r2SCAN+rVV10 run on Si(100)-(2×1):F with one F on each dimer atom, etch step (*Si)SiF3 + F2(g) → *SiF + SiF4(g) (F2 breaking the last Si-Si back bond; once the site has reacted with 2 F2), periodic surface cell, 1.18 nm² in area finished: equilibrium length of the newly formed Si-F bond in the optimized product structure = 1.61 angstrom
r2SCAN+rVV10 run on β-Si3N4(0001) with 6.0 NH2 and 6.0 NH per nm², etch step (*N)2(*NH)SiH + HF(g) + H2O(g) → (*N)2(*NH)SiF + H2(g) + H2O(g) (HF replacing H, with H2O as the proton's relay), 1.50 nm² cell finished: Si–F distance of the newly created bond at the product geometry = 1.61 angstrom
r2SCAN+rVV10 run on OH-covered amorphous SiO2 (4.1 nm⁻²), etch step (*O)2Si(OH)2 + HF(g) → (*O)SiF(OH)2 + *OH (HF breaking the Si-O back bond, with a neighbouring group of the surface as the proton's relay), at one SiO₄ unit with initial-state Si–O distances of 1.60, 1.63, 1.64 and 1.64 Å, lateral cell area 1.45 nm² (remark: one patch of a glass that a learned potential made; one site of one small amorphous model; the surface is metastable, as it has a lower form) finished: equilibrium length of the newly formed Si-F bond in the optimized product structure = 1.59 angstrom, length of the new O-H bond in the product (shorter of two) = 0.96 Å, length of the new O-H bond in the product (longer of two) = 0.97 Å